1. α-quartz SiO2(10-10) with 7.6 vicinal silanols per nm², etch step (*O)3Si(OH) + HF(g) + NH3(g) → (*O)2SiF(OH) + *OH + NH3(g) (HF breaking the Si-O back bond, with NH3 as the proton's relay), 1.31 nm² surface cell: HSE06-D3(BJ)//r2SCAN+rVV10 (remark: r2SCAN+rVV10 missed its lab check on barriers) activation barrier relative to the adsorbed reactants 1.58 eV, saddle-point energy relative to the separated-reactant asymptote 0.26 eV, backward barrier from the surface-bound products 0.25 eV